Calculated properties

trigonal TaSiC2 [P3m1], neutral Si-site vacancy (VSi) (site 2 of 3), 36-atom supercell
functional: GGA-PBEsol
density of states within about 0.4 eV of the Fermi energy: 0.392 states/eV per atom